We ran HISS on Al<sub>4</sub>Pd<sub>5</sub>Sc [#123] and found that its calculated energy band gap is 0.00 eV.

When ilmenite-type calcium metaplumbate is calculated with SevenNet-0 (machine-learned potential), the elastic constant C<sub>44</sub> is 39.54 GPa, the Hill-averaged Poisson ratio is 0.319, the polycrystalline longitudinal elastic wave velocity v<sub>l</sub> is 4.808 km/s, the isotropic aggregate V<sub>S</sub> is 2.478 km/s and the Debye temperature (elastic) is 334.6 K.

When In<sub>3</sub>Er<sub>2</sub>La [#123] is calculated with DFT-PBEsol, the volume per atom is 27.0 Å^3/atom.

When B1 zinc oxide ((110) in-plane biaxial strain of +0.75%) is calculated with DFT-r2SCAN, the elastic strain energy is 1.072 meV/atom and the mean in-plane stress σ<sub>∥</sub> (positive = tensile) is 2.290 GPa.

We ran DFT-r2SCAN on CuAl2-type In2Cu [I4/mcm] (+1.5% shear strain between [001] and [100]) and found that its lowest zone-center optical phonon frequency (negative if imaginary) is 69.39 cm^-1.

When CdZn2Te3 [P31m] is calculated with DFT (LDA), the directionally averaged hole effective mass (harmonic mean) is 0.201 m_0.

When Co<sub>3</sub>Fe<sub>2</sub>Mn [#10] is calculated with PET-OMat-S (machine-learned potential), the G<sub>VRH</sub> is 107.7 GPa, the modulus of elasticity (Hill average) is 267.7 GPa, the Hill-averaged Poisson ratio is 0.243, the polycrystalline longitudinal elastic wave velocity v<sub>l</sub> is 5.890 km/s, the isotropic aggregate V<sub>S</sub> is 3.430 km/s and the Debye temperature (elastic) is 519.2 K.

We ran DFT-PBEsol on MoRuIrO6 [P3m1] and found that its elastic constant C<sub>13</sub> is 211.3 GPa, its elastic constant C<sub>33</sub> is 492.8 GPa, its elastic constant C<sub>44</sub> is 147.7 GPa, its largest local magnetic moment (spin contribution) is 1.243 Bohr magnetons, its Hill-averaged Poisson ratio is 0.356 and its polycrystalline longitudinal elastic wave velocity v<sub>l</sub> is 6.809 km/s.